AgVF6 [C2/m], -1% uniaxial strain along [010] by PBEsol → computed smallest direct gap 1.057 eV